r2SCAN+rVV10 gives rutile TiO2 with 2 Sc_Ti and 1 V_O per 12-f.u. cell (lowest-energy config. found, stress = 0, SG Pm, ideal rutile axes a ≤ b) (remark: not checked against measurements; the rutile cell can't hold a distortion that may lower it; the cell is polar, so this may be a frozen ferroelectric's response; undoped rutile TiO2 comes out much too soft; includes local shifts around the defects) an ionic polarization from formal charges of 7.0 μC/cm².
DFT (PBEsol) gives a (001) superlattice of rock-salt SrO and BaO (1 and 1 cation planes in turn, stress-free, space group P4mm, pseudocubic axes a ≤ b) (remark: not checked against measurements; functionals disagree on whether it's polar; the cell is polar, so this may be a frozen ferroelectric's response) an ionic polarization from formal charges of 11.0 μC/cm².
DFT (PBEsol) gives anatase TiO2 with 1 Sc for Ti and 1 V for Ti in 16 formula units (lowest arrangement found, stress-free, space group P1, the ideal anatase cell's axes a ≤ b) (remark: not checked against measurements; the cell is polar, so this may be a frozen ferroelectric's response; includes local shifts around the defects) an ionic polarization from formal charges of 4.6 μC/cm².
DFT (PBEsol) predicts that perovskite SrTiO3:Zr (1 Zr_Ti per 4 f.u.) (strained (001) film lattice-matched in plane to LaNiO3, P4 space group, indexed on the pseudocubic cell with a ≤ b) (remark: not checked against measurements; for one orientation of the dopants; the cell is polar, so this may be a frozen ferroelectric's response; omits the quantum motion that keeps real SrTiO3 non-polar; includes local shifts around the defects) has an ionic polarization from formal charges of 16.8 μC/cm².